WBr2Cl4 (P-1, #2)
functional: HSEsol
E_f: -0.76 eV per atom

MnB2O4 (C2/c, #15)
functional: r2SCAN+U
E_f: -2.50 eV per atom

TaSbO3 (C2/m, #12)
functional: r2SCAN+D4
E_f: -2.31 eV per atom

SbAsCl5F3 (Cm)
functional: r2SCAN+D4
E_f: -1.42 eV per atom

Li2SmTl4 (Pmma, #51)
functional: DFT-r2SCAN
E_f: -0.28 eV per atom

KLiCu2Te2 (P-3m1, #164)
functional: r2SCAN+rVV10
E_f: -0.63 eV per atom

aluminum oxybromide (Pca2_1, #29)
functional: r2SCAN+D4
E_f: -2.40 eV per atom

Cr2TaO6 (P4_2/mnm, #136)
functional: r2SCAN+U+rVV10
E_f: -2.59 eV per atom

W3Se4Br4 (P3m1, #156)
functional: r2SCAN+rVV10
E_f: -0.63 eV per atom

Fe3ScO6 (P-1, #2)
functional: r2SCAN+U
E_f: -2.21 eV per atom

Y4Rh4Si7 (Cmcm, #63)
functional: DFT-r2SCAN
E_f: -1.02 eV per atom

KBe2H5 (P6mm, #183)
functional: DFT-r2SCAN
E_f: -0.22 eV per atom

AgPbF4 (I4/mcm)
functional: DFT-r2SCAN
E_f: -1.96 eV per atom

LiCu2O3 (Immm, #71)
functional: DFT-r2SCAN
E_f: -1.08 eV per atom

Mg4Au5Sn4 (P-43m)
functional: DFT-PBE
E_f: -0.39 eV per atom

Mg5SeS4 (I4/m)
functional: r2SCANh
E_f: -1.66 eV per atom